First-principles data

compound; symmetry; case; method; γ_surf [J/m²]
SnNb5Se8; C2/m; (201) surface, ending in half a plane of Sn over Se; DFT (r2SCAN); 0.7
CoSrGe2O6(010) surface; C2/c, monoclinic; top layer 2 O, then Sr; r2SCAN+U; 0.8
MgGaF5; C2221; (130) surface, ending in F over F and Ga; DFT (r2SCAN); 0.8
Rh2CoSn intermetallic; I4/mmm, tetragonal; (101)-oriented surface, top layer a half-occupied layer of Co, then Rh; DFT (r2SCAN); 1.8
CuWO4 (copper tungsten oxide); P-1, triclinic; (01-1)-oriented surface, top layer O, then Cu; DFT (r2SCAN); 0.6
Tb3Si2S8I(110) surface; C2/c, monoclinic; top layer I, then Tb; DFT (r2SCAN); 0.4
CoAuF6; P-1; (111) surface, ending in F (out of CoAuF2) over half a plane of F, half a plane of F, CoAuF (out of CoAuF2) and 2 F; r2SCAN+U+rVV10; 0.4
alpha-AlF3; R-3c; (10-10) surface, ending in F over AlF; DFT (r2SCAN); 1.1
NiUSe3; Pnma; (010) surface, ending in half a plane of Ni over Se; DFT (r2SCAN); 0.6
Y3Pt2Ga9 intermetallic; Immm, orthorhombic; (100)-oriented surface, top layer Y3Pt2Ga9, then Y3Pt2Ga9; DFT (r2SCAN); 1.3
BaZnSi (barium zinc silicide); P63/mmc, hexagonal; (0001)-oriented surface, top layer a half-occupied layer of Ba, then ZnSi; DFT (r2SCAN); 0.8
CoMnS2; P-4m2; (001) surface, ending in S over CoMn; r2SCAN+rVV10; 0.2
SrVHTeO6; P21/c; (100) surface, ending in SrHO over O; DFT (r2SCAN); 0.5
FeSnF4 (iron tin fluoride); P-1, triclinic; (101)-oriented surface, top layer a half-occupied layer of Fe, then F; r2SCAN+U; 0.3
Cu3SbS4(010) surface; Pmn21, orthorhombic; top layer CuSbS, then S; DFT (r2SCAN); 0.3
Heusler MnNi2Ge(111) surface; Fm-3m, cubic; top layer a half-occupied layer of Mn, then Ni; DFT (r2SCAN); 1.8
LaInTeO6; P-31c; (10-10) surface, ending in In (out of InTeO2) over 2 O, TeO2 (out of InTeO2) and 2 O; DFT (r2SCAN); 1.2
YbAgO2 (ytterbium silver oxide); R-3m, rhombohedral; (01-12)-oriented surface, top layer O, then YbAg; DFT (r2SCAN); 0.8
TlCu4Se3 (thallium copper selenide); P4/mmm, tetragonal; (001)-oriented surface, top layer a half-occupied layer of Tl, then Se; DFT (r2SCAN); 0.2
ThPtIn intermetallic; P-62m, hexagonal; (10-10)-oriented surface, top layer Th, then Pt; DFT (r2SCAN); 1.5
Ce3AlVS7; P63; (10-10) surface, ending in S over S and Ce; DFT (r2SCAN); 0.8
VTe4 (vanadium telluride); P4/mcc, tetragonal; (110)-oriented surface, top layer Te, then Te and V; r2SCAN+rVV10; 0.3
Bi3AsTe3(101) surface; P21/m, monoclinic; top layer Bi, then AsTe3; r2SCAN+rVV10; 0.3
YMn2Si2; I4/mmm; (101) surface, ending in half a plane of Y over Mn; DFT (r2SCAN); 1.9
Y6GaAl2 intermetallic; Immm, orthorhombic; (110)-oriented surface, top layer a half-occupied layer of Ga, then Y; DFT (r2SCAN); 1.1
Ag2MgSiTe4; I-42m; (101) surface, ending in half a plane of Mg over Te; r2SCAN+rVV10; 0.4
Sr2P2S6(100) surface; P21/c, monoclinic; top layer S, then S and Sr; DFT (r2SCAN); 0.3
BaNiF4 (barium nickel fluoride); Cmc21, orthorhombic; (110)-oriented surface, top layer F, then Ba; r2SCAN+U; 0.7
Sr2YGaS5 (strontium yttrium gallium sulfide); Cmc21, orthorhombic; (100)-oriented surface, top layer Sr2YGaS5, then Sr2YGaS5; DFT (r2SCAN); 1.0
Bi2O2Se(11-1) surface; C2/c, monoclinic; top layer Se, then BiO; r2SCAN+rVV10; 0.5
Mg2AsN3; Cmc21; (110) surface, ending in N over MgAsN; DFT (r2SCAN); 1.7
PrRhGe3 (praseodymium rhodium germanide); I4mm, tetragonal; (100)-oriented surface, top layer PrRhGe3, then PrRhGe3; DFT (r2SCAN); 1.0